DFT results

ωB97M-V/SMD//B3LYP-D4 gives the fourth transition state in the aqueous cleavage of the Si-Si bond of SiH2(SiH3)-SiH3 (a cluster model of silicon) by HF2⁻ (6 further explicit waters, etchant at 1 mol/L, associative path; at this point: 2 H transfers) an intrinsic atomic orbital partial charge on the central silicon atom of 0.93 e and an IAO partial charge of the leaving silicon atom of -0.27 e.
ωB97M-V/SMD//B3LYP-D4 gives the third transition state in the aqueous cleavage of the Si-Si bond of Si(OH)F-Si on an edge of a ten-atom cage cut from silicon and capped with H, as on a (100) face (a cluster model of silicon) by water (helped by H3PO4) (3 further explicit waters, etchant at 1 mol/L, associative path; at this point: H transfer) an intrinsic atomic orbital partial charge on the central silicon atom of 1.59 e and an IAO partial charge of the leaving silicon atom of -0.22 e.
ωB97M-V/SMD//B3LYP-D4 predicts that the first intermediate in the aqueous cleavage of the Si-C bond of Si(OH)3-CH3 (a cluster model of a low-k organosilicate) by acid hydrolysis with H3O⁺ (4 further explicit waters, etchant at 1 mol/L, dissociative path; at this point: with the bond broken and nothing in its place) has an intrinsic atomic orbital partial charge on the central silicon atom of 1.98 e and an IAO partial charge of the leaving carbon atom of -0.69 e.
ωB97M-V/SMD//B3LYP-D4 predicts that the second intermediate formed when F⁻ cleaves the Si-Ge bond of Si(OH)3-Ge(SiH3)3 (cluster model of SiGe) in water (3 further explicit waters, etchant at 1 mol/L, associative path; at this point: with the bond broken and a new group on the center) has an intrinsic atomic orbital partial charge on the central silicon atom of 1.99 e, an IAO partial charge of the leaving germanium atom of -0.62 e and a Wiberg index of the Si–F bond just formed of 0.61.
ωB97M-V/SMD//B3LYP-D4 predicts that the fourth transition state in the aqueous cleavage of the Si-C bond of SiF3-C(SiH3)3 (a cluster model of SiC or SiCO) by HF2⁻ (3 further explicit waters, etchant at 1 mol/L, associative path; at this point: 2 H transfers) has an intrinsic atomic orbital partial charge on the central silicon atom of 2.10 e and an IAO partial charge of the leaving carbon atom of -1.56 e.
ωB97M-V/SMD//B3LYP-D4 gives the second intermediate in the aqueous cleavage of the Si-C bond of Si(OH)3-CH2SiH3 (a cluster model of SiC or SiCO) by HF (6 further explicit waters, etchant at 1 mol/L, dissociative path; at this point: with the bond broken and nothing in its place) an intrinsic atomic orbital partial charge on the central silicon atom of 1.87 e and an IAO partial charge of the leaving carbon atom of -0.89 e.
ωB97M-V/SMD//B3LYP-D4 predicts that the third intermediate in the aqueous cleavage of the Si-Si bond of SiH3-SiH3 (a cluster model of silicon) by F⁻ (4 further explicit waters, etchant at 1 mol/L, associative path; at this point: with the bond broken and a new group on the center) has an intrinsic atomic orbital partial charge on the central silicon atom of 1.06 e and an IAO partial charge of the leaving silicon atom of -0.29 e.
ωB97M-V/SMD//B3LYP-D4 gives the third transition state in the aqueous cleavage of the Si-Si bond of SiH2-Si on an edge of a ten-atom cage cut from silicon and capped with H, as on a (100) face (a cluster model of silicon) by OH⁻ with N(CH3)4⁺ (3 further explicit waters, etchant at 1 mol/L, its parts already together, associative path; at this point: H transfer) an intrinsic atomic orbital partial charge on the central silicon atom of 0.86 e and an IAO partial charge of the leaving silicon atom of -0.19 e.